tetragonal B5N4P (I-4), under uniaxial strain of +0.8% in the [001] direction by HSE -> computed lowest direct bandgap 4.878 eV
CuAgZnSiSTe3 (P1), +0.8% biaxial strain in the (001) plane by r²SCAN -> lowest Γ-point phonon frequency excluding acoustic modes (imaginary reported as negative) 44.50 cm^-1